DFT results

MgLa₃Y₂ in P4/mmm
functional: DFT (PBEsol)
C33: 41.64 GPa
C44: 29.40 GPa
isotropic Poisson ratio (VRH): 0.298
longitudinal wave velocity of the polycrystalline aggregate: 3.205 km/s
transverse elastic wave velocity in the polycrystal: 1.720 km/s
Debye temperature derived from elastic moduli: 180.3 K